crystal, system, method, remark, result
"Si0.5Ge0.5(100), with OH on each dimer's Si and H on its Ge, on alternate sides of the row", "reaction Ge-H* + Ru(tmm)(CO)3 → Ge-Ru(CO)3(tmm·H)* (Ru(tmm)(CO)3 = tricarbonyl(trimethylenemethane)ruthenium), 1.22 nm² cell", r2SCAN+rVV10, one random arrangement of the alloy, dTS(H–C) of the bond formed in the reaction 1.24 angstrom; dTS(Ru–Ge) of the bond formed in the reaction 3.97 angstrom; dTS(Ge–H) of the bond cleaved in the reaction 2.29 angstrom; lower limit of the transition-state imaginary frequency 209 cm⁻¹
clean (110) surface of tungsten, "reaction C7H18NSi* + H2O → SiMe3(NEt2) + OH* at a full inhibitor layer of (diethylamino)trimethylsilane (bound by SiMe3(NEt2) → SiC7H18N* + ½ H2; 2.0 per nm²), lateral cell area: 1.48 nm²", r2SCAN+rVV10, -, dTS(H–C) of the bond formed in the reaction 1.66 angstrom; dTS(O–H) of the bond cleaved in the reaction 1.02 angstrom; smallest of the 3 scissile carbon–tungsten bond distances at the transition state 2.35 angstrom; longest of the 3 scissile C–W bond lengths in the TS geometry 3.95 angstrom; dTS(N–W) of the bond cleaved in the reaction 2.88 angstrom; lower limit of the transition-state imaginary frequency 146 cm⁻¹
amorphous HfO2 surface bearing 6.7 OH groups per nm², "reaction C4H11O3Si* + H* → C4H10 + H2O3Si* at a full inhibitor layer of butyltrihydroxysilane (bound by Si(nBu)(OH)3 + OH* → SiC4H11O3* + H2O; 4.2 per nm²), lateral cell area: 1.19 nm²", r2SCAN+rVV10, one patch of a glass that a learned potential made; other bonds change too, dTS(H–C) of the bond formed in the reaction 1.21 angstrom; dTS(Si–C) of the bond cleaved in the reaction 2.11 angstrom; dTS(O–H) of the bond cleaved in the reaction 1.68 angstrom; lower limit of the transition-state imaginary frequency 339 cm⁻¹
amorphous InGaZnO4 surface bearing 6.9 OH groups per nm², "reaction O-H* + HfCp(NMe2)3 → O-Hf(NMe2)3* + CpH (HfCp(NMe2)3 = (cyclopentadienyl)tris(dimethylamido)hafnium), lateral cell area: 1.16 nm²", r2SCAN+rVV10, crowded by its periodic images; one patch of a glass that a learned potential made; the slab has a lower form, dTS(H–C) of the bond formed in the reaction 1.37 angstrom; dTS(Hf–O) of the bond formed in the reaction 2.44 angstrom; dTS(O–H) of the bond cleaved in the reaction 1.29 angstrom; smallest of the 5 scissile hafnium–carbon bond distances at the transition state 2.78 angstrom; longest of the 5 scissile Hf–C bond lengths in the TS geometry 4.08 angstrom; lower limit of the transition-state imaginary frequency 1059 cm⁻¹
bare Mo(110), "reaction C8H20NSi* + H2 → SiMe2(nBu)(NMe2) + H* at a full inhibitor layer of butyl(dimethylamino)dimethylsilane (bound by SiMe2(nBu)(NMe2) → SiC8H20N* + ½ H2; 2.0 per nm²), 1.54 nm² cell", r2SCAN+rVV10, -, "dTS(H–C) of the bond formed in the reaction 1.37 angstrom; H-H separation in the transition state, bond broken in the reaction 2.93 angstrom; C-Mo interatomic distance at the TS geometry (shorter of two bonds broken in the reaction) 2.44 angstrom; carbon–molybdenum distance in the transition state for the longer of the two such bonds broken in the reaction 2.68 angstrom; dTS(N–Mo) of the bond cleaved in the reaction 2.56 angstrom; lower limit of the transition-state imaginary frequency 1048 cm⁻¹"
clean (0001) surface of ruthenium, "reaction C7H18NSi* + H2O → SiMe3(NEt2) + OH* at a full inhibitor layer of (diethylamino)trimethylsilane (bound by SiMe3(NEt2) → SiC7H18N* + ½ H2; 1.9 per nm²), lateral cell area: 1.57 nm²", r2SCAN+rVV10, -, dTS(H–C) of the bond formed in the reaction 1.37 angstrom; dTS(O–H) of the bond cleaved in the reaction 1.23 angstrom; smallest of the 3 scissile carbon–ruthenium bond distances at the transition state 2.34 angstrom; longest of the 3 scissile C–Ru bond lengths in the TS geometry 3.66 angstrom; dTS(N–Ru) of the bond cleaved in the reaction 2.57 angstrom; lower limit of the transition-state imaginary frequency 1222 cm⁻¹